DFT results

Within DFT (r2SCAN), VFeRuAl (F-43m) (at 600 K) is found to have a phonon frequency at 50% of cumulative κ_lat (grain size 100 nm) of 157 cm^-1 and a phonon frequency at 90% of cumulative κ_lat (grain size 100 nm) of 286 cm^-1.
Ca2YBiO6 (R3) was studied in DFT (r2SCAN), where its formation energy relative to the convex hull equals 0.0 meV/atom, its atomisation energy per atom equals 5.42 eV atom⁻¹, its mass per unit volume equals 5.52 g/cc and its energy of formation including the spin-orbit interaction equals -2.615 eV atom⁻¹.
Ca2Bi2O7 (No. 74) was studied in r2SCAN with spin–orbit coupling (remark: The undoped crystal's own electrons and holes change the coefficient by 10 μV/K or more up to 10¹⁹ per cm³ at 900 K, and the second set's often at heavier doping and lower temperature too. Those values, of which some even have their sign reversed, hang on the gap, and on giving electrons and holes the same relaxation time. r2SCAN usually makes a gap too narrow. HSE06 gives these bands a gap of 1.93 eV), where its undoped Seebeck coefficient α at 600 K (scattering rate ∝ DOS) equals -812 μV K⁻¹ and its undoped Seebeck coefficient α at 900 K (scattering rate ∝ DOS) equals -523 μV K⁻¹.
Within r2SCAN with spin–orbit coupling, holes in SnSO4 (No. 2) is found to have a Seebeck coefficient S at T = 300 K and doping concentration 1e+18 cm⁻³ of 521 μV K⁻¹, a Seebeck coefficient S at T = 300 K and doping concentration 1e+19 cm⁻³ of 324 μV K⁻¹, a Seebeck coefficient S at T = 300 K and doping concentration 1e+20 cm⁻³ of 143 μV K⁻¹ and a Seebeck coefficient S at T = 300 K and doping concentration 1e+21 cm⁻³ of 36 μV K⁻¹.